Calculated properties

r2SCAN+SOC predicts that Mo4W3Nb2 (P-3m1, #164) has an E_form of -0.09 eV per atom.
LDA gives a Pd3V2(110) slab (I4/mmm, #139) (d_slab = 7.6 Å) (remark: doubtful) an electron work function of 4.43 eV.
HISS gives a WTa2(110) slab (Cmcm, #63) (d_slab = 9.4 Å) a density of states within about 0.2 eV of the Fermi energy of 0.605 states/eV per atom.
r2SCAN+D3(BJ) gives a F substitutional on S (next to 1 Mo and 2 Nb) in ReMo2NbS8 (Pmm2, #25) (1 out of 16) a substitution energy of -2.08 eV.
BLYP gives the (110) surface of Ir2Sn3 (C2/c) (10.3 Å film) (remark: doubtful: it includes the strain energy of another functional's geometry) a γ_surf of 0.87 J m⁻².
LDA predicts that an isolated sheet of ordered WSe0.5Te1.5 (Pm, #6) (4-layer-thick film) (remark: doubtful) has an electron work function of 4.60 eV.
PBEsol gives a NiCa6As2(10-10) slab (P-62m, #189) (d_slab = 13.6 Å) a density of states within about 0.2 eV of the Fermi energy of 0.511 states/eV per atom.
optPBE-vdW gives Au3Ni8 (C2/m, #12) a magnetization M of 0.37 μ_B/atom.